First-principles data

Calculations on KLuMn2O6 (Cmmm) with r2SCAN yield a maximum magnetic moment on an individual atom of 2.36 Bohr magnetons, a saturation magnetisation μ_0M_s of 0.00 T and an energy gain of the FM state over the most stable alternative spin configuration of -83 meV per magnetic atom. With r2SCAN, we obtain for LiMnCoGe (F-43m) a maximum magnetic moment on an individual atom of 3.48 Bohr magnetons, a saturation magnetisation μ_0M_s of 0.74 T, an absolute DOS spin polarization at EF of 89 % and an energy gain of the FM state over the most stable alternative spin configuration of 44 meV per magnetic atom. With r2SCAN, we obtain for SmMnB2 (Pnma) (remark: 4f moments left out) a maximum magnetic moment on an individual atom of 2.64 Bohr magnetons, a saturation magnetisation μ_0M_s of 0.49 T, an absolute DOS spin polarization at EF of 60 % and an energy gain of the FM state over the most stable alternative spin configuration of 19 meV per magnetic atom. Calculations on Li2PdF5 (Cc) with r2SCAN yield a maximum magnetic moment on an individual atom of 0.55 Bohr magnetons, a saturation magnetisation μ_0M_s of 0.00 T and an energy gain of the FM state over the most stable alternative spin configuration of -55.3 meV per magnetic atom. Calculations on Rb2AgCrCl6 (P-3m1) with r2SCAN+rVV10 yield a maximum magnetic moment on an individual atom of 2.72 Bohr magnetons, a saturation magnetisation μ_0M_s of 0.00 T and an energy gain of the FM state over the most stable alternative spin configuration of -2 meV per magnetic atom. With PBE, we obtain for CaFe2Co3 (P6/mmm) a maximum magnetic moment on an individual atom of 2.62 Bohr magnetons, a saturation magnetisation μ_0M_s of 1.30 T, an absolute DOS spin polarization at EF of 58 % and an energy gain of the FM state over the most stable alternative spin configuration of 94 meV per magnetic atom. Calculations on Mn2(BO3)(CO3) (P-1) with r2SCAN yield a maximum magnetic moment on an individual atom of 4.15 Bohr magnetons, a saturation magnetisation μ_0M_s of 0.00 T and an energy gain of the FM state over the most stable alternative spin configuration of -6.6 meV per magnetic atom. Calculations on CoNbCl6 (P312) with r2SCAN+U (remark: the magnetic order is undecided) yield a maximum magnetic moment on an individual atom of 2.65 Bohr magnetons, a saturation magnetisation μ_0M_s of 0.00 T and an energy gain of the FM state over the most stable alternative spin configuration of 0.0 meV per magnetic atom.